Simulation summary

β-Al0.25In0.25Ga1.5O3/β-Al0.5In0.25Ga1.25O3 on β-Al0.5In0.5GaO3(010)
functional: a dielectric-dependent hybrid+SOC
remark: this method failed a lab check: barrier for holes
valence band lineup (β-Al0.25In0.25Ga1.5O3 measured from β-Al0.5In0.25Ga1.25O3): -0.0650 eV